5-cation-layer brookite TiO₂(100) slab in vacuum, indices based on a 9.2 × 5.4 × 5.1 Å unit cell, bare surfaces / HSE06 on r2SCAN+rVV10 geometries (remark: not checked against measurements; these methods wrongly put other TiO2 phases below rutile) / ΔE vs. bulk rutile (P42/mnm) 311.8 meV per cation / total energy of the uncleaved crystal relative to that of bulk rutile (space group P42/mnm) -41.7 meV per cation